Computed values

Q: What does PBEsol (partly with r2SCAN force constants) + T-matrix and Boltzmann transport give for a Fe_i center in monoclinic gallium oxide (charge state +1, 3 unpaired electrons, free-carrier scattering neglected, defect concentration 1 × 10²⁰ cm⁻³) (remark: the same calculation in r2SCAN missed its lab check on dopants that give free carriers; the defect's scattering is probably a little low; leaves out scattering by the defect's spin or reorientation; rough, as an atom is too loosely held to be harmonic)?
A: The average inverse phonon lifetime due to defects at 1.5 THz is 8.1 ns⁻¹, the average inverse phonon lifetime due to defects at 2 THz is 16 ns⁻¹, the average inverse phonon lifetime due to defects at 3 THz is 89 ns⁻¹, the average inverse phonon lifetime due to defects at 4 THz is 84 ns⁻¹ and the average inverse phonon lifetime due to defects at 6 THz is 110 ns⁻¹.

Q: What does PBE0-D3(BJ) give for the gas-phase reaction ZnMeI → ZnMe + I?
A: The Zn-L bond length in the reactant (L = leaving ligand, bound through I) is 2.415 angstrom, the Σ(Wiberg-Mayer bond orders) to the leaving ligand is 0.51, the relaxed force constant of the breaking bond is 171 N/m, the Bader charge of the leaving ligand in the reactant is -0.47 e and the electronic dissociation energy with fragments kept at their geometries in the reactant is 370 kJ/mol.

Q: What does r2SCAN + T-matrix and Boltzmann transport give for a Fe_i center in 4H-silicon carbide (space group P63mc) (4H phase, neutral defect, spin moment 2 μB, defect density 1×10^20 cm^-3, orientationally averaged) (remark: this method missed its lab check; leaves out scattering by the defect's spin or reorientation; rough, as an atom is too loosely held to be harmonic)?
A: The LTC at 300 K with the defect modelled as massless and altering only the interatomic force constants is 172 W/m-K.

Task: estimate the transition-state theory on HSE06-D3(BJ)//r2SCAN+rVV10 result for the reaction [C11H19O2]* + Mo(CO)6 → [C11H19O2]Mo(CO)5* + CO at a full inhibitor layer of 2,2,6,6-tetramethyl-3,5-heptanedione (enol) (bound by Hthd + NH2* → C11H19O2* + NH3; 1.7 per nm²), less one molecule per cell, on amorphous Si3N4 with 4.3 NH2 and 4.3 NH per nm² (1.16 nm² cell, gas at 10 Pa) (remark: not checked against measurements; its edge-sharing tetrahedra may be unusually reactive; one patch of a glass that a learned potential made; the reference layer relaxed to a lower form; the slab has a lower form; with estimated vibrations).
Answer: base-10 logarithm of the unimolecular rate constant from the adsorbed state in s⁻¹ at 250 °C -4.9

Q: What does r2SCAN-D4//ωB97X-D3(BJ) give for the gas-phase reaction Ru(C2H5)Cp(CO)2 + cyclo[NHSiH2NHSiH2] → Ru(cyclo[NSiH2NHSiH2])Cp(CO)2 + C2H6 (second reactant: a molecular model of a silazane ring of two Si; surface modeled: silicon nitride) (remark: not checked against measurements; a structure keeps a stray imaginary mode)?
A: The enthalpy of reaction at 298 K is 1.7 kJ/mol.

Task: estimate the ωB97M-V//PBE0-D3(BJ) result for the gas-phase reaction MoO2Cl2 → MoO2Cl + Cl.
Answer: reaction enthalpy at 298 K 401.9 kJ/mol

Task: estimate the r²SCAN result for N in an interstitial site of the (112) symmetric tilt grain boundary about [1-10] in C11b WSi2 (most favorable segregation site, 1 solute per 0.82 nm²).
Answer: smallest N-Si spacing around the N solute 1.76 angstrom, smallest N-W spacing around the N solute 2.06 angstrom, Bader charge on the N solute atom -2.16 e and volume of the Voronoi polyhedron around the N solute 9.9 Å3

Q: What does transition-state theory on optB88-vdW//r2SCAN+rVV10 give for the reaction O-H* + Mo(cht)(CO)3 → O-Mo(CO)3(cht·H)* (Mo(cht)(CO)3 = tricarbonyl(cycloheptatriene)molybdenum) on Cu native-oxide surrogate, Cu2O(100) with 5.6 bridging OH per square nanometer (1.43 nm² slab cell, gas phase at 10 Pa) (remark: r2SCAN+rVV10 missed its lab check on sticking probabilities; a higher saddle may lie on the way; the product can fall back, so it assumes a further step that takes 1 s; with estimated vibrations)?
A: The log10 of net reaction events per site per second at 150 °C, disregarding competing reactions is -7.5, the log10 of net reaction events per site per second at 250 °C, disregarding competing reactions is -9.0, the log10 of net reaction events per site per second at 350 °C, disregarding competing reactions is -10.0 and the log10 of net reaction events per site per second at 450 °C, disregarding competing reactions is -10.7.

Q: What does DD-r2SCAN give for an Os_i center in diamond cubic silicon (space group Fd-3m) (spin state with total moment 1 μB for defect charge +1 and 2 μB for defect charge 0)?
A: The (+/0) thermodynamic transition level above the valence band edge is 0.29 eV and the (+/0) thermodynamic transition level below the conduction band edge is 0.85 eV.
In experiments on Si (Fd-3m), the defect level above the valence band is 0.3 eV (for Os, donor, probably interstitial) and the defect level above the valence band is 0.3 eV (for Os, donor, interstitial (uncertain)).

Task: estimate the r2SCAN on HSE06 geometries result for C_O-Sn_Si in alpha-quartz silica (charge +1, spin 1/2, about C1 symmetry, nucleus: Si with 4 O at 1.60 to 1.68 Å, 2.87 Å from the atom with the most spin) (remark: this charge is never the stable one; the isotropic part lacks core polarization).
Answer: isotropic part of the ²⁹Si hyperfine tensor -19.2 MHz and anisotropic ²⁹Si hyperfine constant b (A∥ = a + 2b) -2.25 MHz

Task: estimate the HSE06 on r2SCAN geometries result for an In atom (bonded to 5 O; 3.96 Å from the defect) at interstitial H (charge -1; as H on metal; nearest metals Zn at 1.8 Å, In at 2.0 Å, In at 2.1 Å, Zn at 3.2 Å and In at 3.3 Å) in amorphous In-Ga-Zn oxide (In:Ga:Zn = 10:1:1) (remark: such values missed their lab check, which had only other elements; a learned potential made the glass; usually not the lowest form at this charge).
Answer: ¹¹⁵In quadrupole coupling C_Q (eQV_zz/h) 247 MHz

Q: What does r2SCAN-D4/SMD//B3LYP-D4 with 12 explicit outer waters give for the aqueous equilibrium [BiF2(H2O)5]⁺ + F⁻ ⇌ [BiF3(H2O)4] + H2O (remark: the same calculation in ωB97M-V/SMD missed its lab check; the method's mean absolute error on like measurements is 1.9 log units)?
A: The decadic logarithm of the complexation constant at 25 °C is 2.3.

Task: estimate the rev-vdW-DF2 result for CHC* → C2* + H* on Ru(0001) already carrying 3.9 × 10¹⁴ CN/cm² (slab area 1.02 × 10⁻¹⁴ cm² per cell) (remark: this method missed its lab check on clean surfaces' barriers).
Answer: barrier height from the adsorbed reactant to the transition state 1.42 eV, reverse barrier height, Eb,rev, from products at infinite separation on the surface 0.67 eV and ΔETS relative to the clean surface (gas-phase reference for both) 0.67 eV

Task: estimate the transition-state theory on HSE06-D3(BJ)//r2SCAN+rVV10 result for the reaction [C3H4F3S]* + MoCl5 → Cl* + [C3H4F3S]MoCl4 at a full inhibitor layer of CF3C2H4SH (bound by CF3C2H4SH + OH* → C3H4SF3* + H2O; 2.7 per nm²) on amorphous Al2O3 with 7.2 OH per nm² (1.11 nm² cell, gas at 10 Pa) (remark: not checked against measurements; no saddle was found; one patch of a glass that a learned potential made; the products lie above the transition state; the slab has a lower form; with estimated vibrations).
Answer: log10 of net reaction events per site per second at 250 °C, disregarding competing reactions 4.1, log10 of net reaction events per site per second at 400 °C, disregarding competing reactions 4.1 and log10 of net reaction events per site per second at 550 °C, disregarding competing reactions 4.0

Q: What does ωB97M-V without VV10//ωB97X-D3(BJ) give for gaseous IrCl(CO)3 (name: tricarbonylchloroiridium)?
A: The magnitude of the dipole moment is 2.68 D.

Q: What does scalar-relativistic r2SCAN give for an isolated pair of neutral Si and Xe atoms (lowest electronic state found, the interaction energy over the bare nuclei's repulsion) (remark: not checked against measurements)?
A: The φ(r = 1.2 Å) is 0.00802, the φ(r = 1.3 Å) is 0.00615, the φ(r = 1.4 Å) is 0.00465, the φ(r = 1.5 Å) is 0.00346, the φ(r = 1.6 Å) is 0.00254 and the φ(r = 1.8 Å) is 0.00132.

Q: What does HSE give for a near-interface O vacancy with F incorporated in an amorphous Al2O3/bixbyite In2O3(001) stack (at a depth of 5.2 Å in amorphous Al2O3 from interface 1) (remark: one site in one model; a nearby site is lower; a lower state of another sort isn't counted; a lower structure may be missing; includes a wider rearrangement of the stack; not checked against measurements)?
A: The energy gained by binding a free F atom with the Fermi level at the top of the valence band of bixbyite In2O3 is 4.87 eV and the BE w.r.t. free F atom (positive = bound, midgap EF in bixbyite In2O3) is 6.17 eV.

Task: estimate the r2SCAN+SOC result for Lu3Cu4Ge4 (space group Immm) (structure optimized with r2SCAN, axes chosen so that c > b > a).
Answer: average Fermi velocity 6.66 ×10⁵ m/s

Task: estimate the r²SCAN result for P substituting for Ni at the Σ3 (112)[1-10] symmetric tilt grain boundary in CsCl-type NiAl (4.98 solute atoms per nm²) (remark: the solute changed the boundary's structure).
Answer: nearest-neighbor P-Ni distance (shortest) 2.19 angstrom, nearest-neighbor P-Al distance (shortest) 2.43 angstrom, Bader charge on the phosphorus solute -1.70 e and dilation normal to the GB plane relative to the clean GB 0.28 angstrom

Task: estimate the r2SCAN-D4//ωB97X-D3(BJ) result for the reactant complex of the gas-phase ligand exchange AlH(CH3)2 + SiH2Cl2 → Al(CH3)2Cl + SiH3Cl (singlet) (remark: not checked against measurements).
Answer: enthalpy minus the summed enthalpies of the isolated reactants, all at 298 K -33.2 kJ/mol

Q: What does harmonic transition-state theory on rev-vdW-DF2 give for the reaction cyclo[C(CH2CH3)CH2CH2CH2CH]* → cyclo[C(CH2CH3)CH2CH2CHCH]* + H* on Si-terminated NiSi2(111) (remark: this method missed its lab check on barriers)?
A: The log10(k1/s⁻¹), forward step, T = 200 °C is 5.0, the log10(k1/s⁻¹), forward step, T = 300 °C is 6.6, the log10(k1/s⁻¹), forward step, T = 400 °C is 7.8, the log10 of the reverse rate constant in s⁻¹ at 300 °C, per site at unit coverages is 5.1 and the log10 of the probability of reaction per surface impingement from the gas at 300 °C is -2.9.

Q: What does ωB97M-V//PBE0-D3(BJ) give for the gas-phase reaction Te(OtBu)2 + NH3 → Te(NH2)(OtBu) + tBuOH (remark: not checked against measurements; the barrier from the reactants' complex may be much higher)?
A: The one-step enthalpic barrier at 298 K, measured from the isolated reactants is 89.9 kJ/mol, the Gibbs free energy of activation at 298 K and 1 bar (one step, relative to separated reactants) is 136 kJ/mol, the Gibbs free energy of activation at 500 K and 1 bar (one step, relative to separated reactants) is 167 kJ/mol and the Gibbs free energy of activation at 700 K and 1 bar (one step, relative to separated reactants) is 198 kJ/mol.

Task: estimate the r2SCAN-D4/SMD//B3LYP-D4 result for water-induced Si–O bond scission of Si(CH3)3-OSi(CH3)3 in aqueous medium (microsolvated by 3 additional waters, in pure water, direct adduct-free channel) (remark: this method missed its lab check).
Answer: ΔG(separated reactants → reactant complex) at 25 °C 19.0 kJ/mol, free-energy barrier from the separated reactants for forming one Si–O bond and cleaving another Si–O bond with 4 hydrogen transfers at 25 °C 150.0 kJ/mol and Gibbs energy ΔG of the post-reactive complex relative to the reactants at infinite separation (25 °C) 25.1 kJ/mol

Q: What does HSE give for Li on Zn's site in wurtzite ZnO (space group P63mc) (in its lowest form at each charge) (remark: unreliable, as a carrier is only weakly bound; not checked against measurements)?
A: The lowest eigenvalue of the elastic dipole tensor in charge state 0 (positive for lattice expansion) is -4.9 eV, the middle principal value of the elastic dipole tensor Pij at q = 0 (positive = expands the crystal) is -2.9 eV and the largest eigenvalue of the defect force-dipole tensor at charge 0 (positive when the defect expands the lattice) is -2.5 eV.